With PBEsol on HSE06 geometries, we obtain for Mg substituting for B (Mg_B) in h-BN in P63/mmc, No. 194 (at the measured lattice, charge 0, spin 1/2, about C1 symmetry, nucleus: N with 3 B at 1.44 to 1.45 Å, 2.4 Å from the atom with the most spin, mean of 2 alike) an isotropic ¹⁴N hyperfine coupling a of 7.29 MHz, an axial ¹⁴N hyperfine coupling b (A∥ = a + 2b) of 2.37 MHz and a net spin on the atom (in its Voronoi cell) of 0.039 electrons.
With HSE, we obtain for the Ge–N complex (Ge_Al–N_i) in 2H-AlN (charge -1, spin 1/2, about Cs symmetry, nucleus: N with 1 N at 1.47 Å, 1 Ge at 1.79 Å and 3 Al at 2.02 to 2.18 Å, part of the defect, 1.79 Å from the atom with the most spin) (remark: this charge is never the stable one) an isotropic ¹⁴N hyperfine coupling a of -4.49 MHz, an axial ¹⁴N hyperfine coupling b (A∥ = a + 2b) of 0.30 MHz, a quadrupole coupling eQVzz/h of ¹⁴N of 5.36 MHz, a field-gradient asymmetry η of 0.39, a net spin on the atom (in its Voronoi cell) of -0.008 electrons and a net s spin on the atom (in its PAW sphere) of -0.002 electrons.
With HSE, we obtain for Hg on Ga's site in wurtzite GaN in P63mc (charge 0, spin 1/2, about Cs symmetry, nucleus: N with 3 Ga at 1.90 to 1.92 Å and 1 Hg at 2.18 Å, 3.59 Å from the atom with the most spin, mean of 2 alike) an isotropic ¹⁴N hyperfine coupling a of 1.44 MHz, an axial ¹⁴N hyperfine coupling b (A∥ = a + 2b) of 3.01 MHz, a quadrupole coupling eQVzz/h of ¹⁴N of 0.54 MHz, a field-gradient asymmetry η of 0.39, a net spin on the atom (in its Voronoi cell) of 0.053 electrons and a net s spin on the atom (in its PAW sphere) of 0.001 electrons.